DFT results

DFT (PBEsol) gives corundum-type Mg4Nb2O9 an electronic permittivity of 4.09.